First-principles data

Task: estimate the r2SCAN result for BaSiN2 in Cmce.
Answer: calculated density 5.27 g/cm³, energy relative to competing phases -133 meV per atom and cohesion energy 5.44 eV atom⁻¹

Task: estimate the r2SCAN result for BaTm2O4 (barium thulium oxide) in Cmcm.
Answer: cell volume per atom 15.1 Å³ per atom

Q: What does Boltzmann transport at a constant relaxation time (r²SCAN's bands fitted to HSE06's, with spin-orbit coupling) give for Ga4SnSb2Te in I-42m (temperature: 600, bands: hse06, doping: 19)?
A: The n-type Seebeck coefficient S (10¹⁹ cm⁻³, 600 K, CRTA) is -232 μV/K, the transport effective mass at an electron density of 10¹⁹ cm⁻³ and 600 K is 0.12 m_0, the N_v*K* for 10¹⁹ electrons/cm³ at T = 600 K is 3.7, the maximum n-type power factor at 600 K (τ = 10 fs) is 35.9 μW/(cm K²), the doping-optimised n-type power factor along the most favourable axis at 600 K for a 10 fs scattering time is 36.3 μW/(cm K²) and the best-to-worst-axis S²σ ratio at 600 K, at the electron concentration that maximises the best-axis S²σ is 1.0.

Task: estimate the r2SCAN result for NaInCl3 (sodium indium chloride) in R3.
Answer: net magnetic moment μ 0.00 μ_B/atom

Q: What does r2SCAN give for KSi (potassium silicide) in I4_1/acd?
A: The ΔH_f is -0.13 eV atom⁻¹.

Task: estimate the r²SCAN+rVV10 result for InSn2S4 (indium tin sulfide) in Cmmm.
Answer: calculated density 4.78 g/cm³, energy relative to competing phases 56 meV per atom, cohesion energy 3.66 eV atom⁻¹ and density of states at the Fermi energy 0.25 per eV per atom

Task: estimate the r²SCAN+U result for Mg30FeNbO32 (magnesium iron niobium oxide) in P4/mmm.
Answer: calculated density 3.82 g/cm³ and energy relative to competing phases 70 meV per atom

Task: estimate the r²SCAN+U result for Cu6CrO8 (copper chromium oxide) in Fm-3m.
Answer: r2SCAN+U BTE phonon MFP at 50% thermal conductivity accumulation at 300 K 75.6 nm and r2SCAN+U BTE 4ph share of heat-carrying phonon scattering at T = 300 K 4.0 %

Task: estimate the r²SCAN+U result for CuInVO5 in P21/c.
Answer: calculated density 5.17 g/cm³ and energy relative to competing phases 1 meV per atom

Q: What does r²SCAN+rVV10 give for SrTeO4 in P2_1/c?
A: The ΔH_f is -2.04 eV atom⁻¹.

Task: estimate the G₀W₀@r²SCAN result for FeB-type ZrGe.
Answer: inelastic lifetime τ of 2 eV electrons in the G0W0 approximation 10.8 fs, G₀W₀ IMFP for 2 eV electrons 4.9 nm, G₀W₀ IMFP for 5 eV electrons 0.7 nm, G0W0 quasiparticle lifetime of holes 2 eV below the Fermi level 11.1 fs and G0W0 hole inelastic mean free path at 2 eV 3.4 nm

Q: What does r2SCAN give for a (001) slab of Ag2HgGeSe4 in I-42m?
A: The VBM depth below vacuum is 5.21 eV.

Q: What does r2SCAN give for intermetallic ScMg2Au3 in P-3m1?
A: The calculated density is 10.45 g/cm³, the energy relative to competing phases is 8 meV per atom, the cohesion energy is 3.67 eV atom⁻¹ and the density of states at the Fermi energy is 0.42 per eV per atom.

When SiO2 (phase not stated) is measured, the mean surface energy is 0.287 J/m² (surface free energy in vacuo).
Q: What does r²SCAN+rVV10 give for a (111) slab of coesite (SiO2)?
A: The surface formation energy is 2.12 J m⁻².

Q: What does optB86b-vdW give for ZrSe5 (zirconium selenide) in Cmcm?
A: The cell volume per atom is 26.2 Å³ per atom.

Q: What does r²SCAN+rVV10 give for a (111) slab of Cu2ZnSiTeSe3 in Cm?
A: The surface formation energy is 0.58 J m⁻².

Q: What does r2SCAN give for a (10-11) slab of intermetallic HfMn6Sn6 in P6/mmm?
A: The electron work function is 4.40 eV.

Q: What does r²SCAN+rVV10 give for a (001) slab of Zn2Sn2Sb3P in C2 (remark: may be polar)?
A: The surface formation energy is 0.71 J m⁻².

Task: estimate the r²SCAN with the coupling to phonons result for La4P3Br in Cmmm.
Answer: γ (r2SCAN) 9.41 mJ/(mol K²)

Task: estimate the rev-vdW-DF2 result for Mg2ZrN2 (magnesium zirconium nitride) in P-3m1.
Answer: net magnetic moment μ 0.00 μ_B/atom

Q: What does HSE06 give for SrBi2Te4 (strontium bismuth telluride) in R-3m?
A: The computed energy band gap is 1.27 eV.

Q: What does r²SCAN+rVV10 give for Mg3CdTe4 (magnesium cadmium telluride) in P-43m (remark: without LO-TO splitting)?
A: The highest Γ-point phonon frequency is 273 cm^-1.

Q: What does rev-vdW-DF2 give for AgIn5Se8 in P-42m?
A: The net magnetic moment μ is 0.00 μ_B/atom.

Q: What does r²SCAN+rVV10 give for MgZn4S5 (magnesium zinc sulfide) in P3m1?
A: The bulk modulus B is 76 GPa.